First-principles data

When an ordered monolayer of the thiol C2H6S (R-SH → RS* + H*, R = ethyl, H* on a surface anion) on pristine α-Al2O3(0001) (molecular coverage 3.41 nm⁻², 2 per periodic cell) is calculated with optB88-vdW on rev-vdW-DF2 geometries (remark: not checked against measurements), the reaction energy per molecule (from the uncoated surface and the gas, negative if favourable) is -1.69 eV.

When an ordered monolayer of the alkyne C14H26 (R-C≡CH → RCC* + ½ H2, R = dodecyl) on pristine W(110) (molecular coverage 4.04 nm⁻², 2 per periodic cell) is calculated with r2SCAN+rVV10 on rev-vdW-DF2 geometries (remark: not checked against measurements), the reaction energy per molecule (from the uncoated surface and the gas, negative if favourable) is -4.99 eV and the work function of the uncoated surface is 5.02 eV.

We ran BEEF-vdW on rev-vdW-DF2 geometries on an ordered monolayer of the phosphonic acid C4H11O3P (R-PO(OH)2 → RPO3H* + ½ H2, R = butyl) on bare Cu(111) (5.21 molecules per nm², 2 per cell) (remark: not checked against measurements) and found that its reaction energy per molecule (from the uncoated surface and the gas, negative if favourable) is -0.94 eV and its work function of the uncoated surface is 4.99 eV.

We ran optB88-vdW on rev-vdW-DF2 geometries on an ordered monolayer of the alcohol C4H10O (R-OH → RO* + ½ H2, R = butyl) on pristine Ru(0001) (molecular coverage 3.97 nm⁻², 1 per periodic cell) (remark: not checked against measurements) and found that its reaction energy per molecule (from the uncoated surface and the gas, negative if favourable) is -1.19 eV.

When an ordered monolayer of the thiol C12H23F3S (R-SH → RS* + H*, R = 12,12,12-trifluorododecyl, H* on a surface anion) on bare monoclinic HfO2(-111) (4.58 molecules per nm², 2 per cell) is calculated with rev-vdW-DF2 (remark: not checked against measurements; protons moved, so the layer isn't quite the equation's product), the reaction energy per molecule (from the uncoated surface and the gas, negative if favourable) is -1.87 eV and the reaction energy per area (from the uncoated surface and the gas, negative if favourable) is -8.6 eV/nm².

When an ordered monolayer of the sulfonic acid C8H18O3S (R-SO3H → RSO3* + H*, R = octyl, H* on a surface anion) on bare m-WO3(001) surface (molecular coverage 3.69 nm⁻², 2 per periodic cell) is calculated with r2SCAN+rVV10 on rev-vdW-DF2 geometries (remark: not checked against measurements), the reaction energy per molecule (from the uncoated surface and the gas, negative if favourable) is -1.96 eV.

When an ordered monolayer of the phosphonic acid C6H7O3P (R-PO(OH)2 → RPO3H* + ½ H2, R = phenyl) on pristine Mo(110) (molecular coverage 4.77 nm⁻², 2 per periodic cell) is calculated with r2SCAN+rVV10 on rev-vdW-DF2 geometries (remark: not checked against measurements), the reaction energy per molecule (from the uncoated surface and the gas, negative if favourable) is -3.46 eV and the work function of the uncoated surface is 4.76 eV.

We ran BEEF-vdW on rev-vdW-DF2 geometries on an ordered monolayer of the phosphonic acid C12H27O3P (R-PO(OH)2 → RPO3H* + H*, R = dodecyl, H* on a surface anion) on bare rutile TiO2(110) (molecular coverage 5.23 nm⁻², 2 per periodic cell) (remark: not checked against measurements; sensitive to the slab's thickness; not every molecule is bonded to the surface; protons moved, so the layer isn't quite the equation's product) and found that its reaction energy per molecule (from the uncoated surface and the gas, negative if favourable) is -1.95 eV.

When an ordered monolayer of the carboxylic acid C7H6O2 (R-COOH → RCOO* + ½ H2, R = phenyl) on pristine Co(0001) (molecular coverage 4.76 nm⁻², 2 per periodic cell) is calculated with optB88-vdW on rev-vdW-DF2 geometries (remark: not checked against measurements), the reaction energy per molecule (from the uncoated surface and the gas, negative if favourable) is -1.69 eV.

We ran BEEF-vdW on rev-vdW-DF2 geometries on an ordered monolayer of the phosphonic acid C11H25O3P (R-PO(OH)2 → RPO3H* + ½ H2, R = undecyl) on clean (100) facet of TiN (molecular coverage 3.2 nm⁻², 2 per periodic cell) (remark: not checked against measurements) and found that its reaction energy per molecule (from the uncoated surface and the gas, negative if favourable) is -3.31 eV and its work function of the uncoated surface is 3.14 eV.

When an ordered monolayer of the alkene C8H7F9 (Si-H* + R-CH=CH2 → Si-CH2CH2R*, R = 1H,1H,2H,2H-perfluorohexyl) on H-passivated Si(100)-2×1 surface with H–Si–Si–H dimers (molecular coverage 2.26 nm⁻², 2 per periodic cell) is calculated with BEEF-vdW on rev-vdW-DF2 geometries (remark: not checked against measurements), the reaction energy per molecule (from the uncoated surface and the gas, negative if favourable) is -1.74 eV.